Computed values

Task: estimate the rev-vdW-DF2 result for the elementary step *TiBr4 → *TiBr3 + *Br on Si-terminated C54-TiSi2(111) in the presence of 8.8 preadsorbed CH3 per nm² (cell cross-section 1.36 nm^2) (remark: the surface itself rearranges; the layer rearranges into a higher form than its reference, and a lower one may exist; may include a further rebuilding of the surface).
Answer: titanium-bromine distance in the activated complex (bond being broken) 3.31 angstrom, TS imaginary mode frequency with a frozen slab (absolute value) 17 1/cm, total net Bader charge of the adsorbed species in the TS geometry -0.47 e and zero-point energy correction to the forward activation energy -0.01 eV